{"compound": "VPtSi", "space_group": "F-43m", "method": "DFT-PBEsol", "DOS within ~0.2 eV of EF [states/eV per atom]": 0.804, "spin polarization near the Fermi level [%]": 95.42, "largest on-site spin moment [μ_B]": 0.975}
{"compound": "trigonal As1 Ga1 In1 Sb1", "space_group": "P3m1", "system": "+1.6% equibiaxial strain in (10-10)", "method": "PBE+D3(BJ)", "DOS within ~0.2 eV of EF [states/eV per atom]": 0.102}
{"compound": "L10 NiFe", "space_group": "P4/mmm", "system": "-0.5% biaxial strain in the (001) plane", "method": "DFT-PBE", "DOS within ~0.2 eV of EF [states/eV per atom]": 0.627, "average band velocity magnitude at EF [10⁵ m/s]": 4.546, "spin polarization near the Fermi level [%]": -44.71, "largest on-site spin moment [μ_B]": 2.647, "energy relative to the unstrained structure [meV per atom]": 0.676, "mean biaxial stress (tension positive) [GPa]": -1.528, "experiment": "unstrained Fe0.5Ni0.5 (alloy, Fm-3m): ordered moment = 2.54 μB (single crystal, for Fe, 300 K, disordered, neutron scattering)"}
{"compound": "PbZnTe2", "space_group": "I4/mcm", "method": "LDA (VWN)", "DOS within ~0.2 eV of EF [states/eV per atom]": 0.506}
{"compound": "tetragonal Al1 Co1 Cu1 Ir1", "space_group": "I-4m2", "method": "DFT (LDA)", "DOS within ~0.2 eV of EF [states/eV per atom]": 1.103, "average band velocity magnitude at EF [10⁵ m/s]": 2.227, "spin polarization near the Fermi level [%]": -35.01, "largest on-site spin moment [μ_B]": 1.093}
{"compound": "trigonal Hf1 Hg1 N1 Sb1", "space_group": "P3m1", "method": "DFT-PBE", "remark": "doubtful", "DOS within ~0.2 eV of EF [states/eV per atom]": 0.172}
{"compound": "cubic Ba1 Ni1 O6 Sb1 Sr1", "space_group": "F-43m", "system": "fixed BaSrNiBiO6 cell", "method": "DFT-PBEsol", "remark": "doubtful", "DOS within ~0.2 eV of EF [states/eV per atom]": 0.263}
{"compound": "tetragonal P1 Pb1 Sb1 Zn2", "space_group": "P4mm", "system": "2 GPa", "method": "DFT (LDA)", "DOS within ~0.2 eV of EF [states/eV per atom]": 0.382}
{"compound": "S4 Ta1 W1", "system": "sheet, uniaxially strained in-plane by +2.25%, normal to a shortest lattice vector, remaining dimensions unchanged", "method": "DFT-PBE", "DOS within ~0.2 eV of EF [states/eV per atom]": 0.393, "energy relative to the unstrained structure [meV per atom]": 6.107, "in-plane uniaxial stress (+ tensile, − compressive) [N/m]": 2.825}
{"compound": "HfTi3N4", "space_group": "R-3m", "system": "-1% uniaxial strain along [0001]", "method": "SCAN", "DOS within ~0.2 eV of EF [states/eV per atom]": 0.374}
{"compound": "tetragonal F1 In2 Sb1", "space_group": "P4/nmm", "method": "DFT-PBEsol", "DOS within ~0.2 eV of EF [states/eV per atom]": 0.395}
{"compound": "orthorhombic O5 Ru1 W1", "space_group": "Amm2", "method": "PBE+rVV10L", "DOS within ~0.2 eV of EF [states/eV per atom]": 0.247}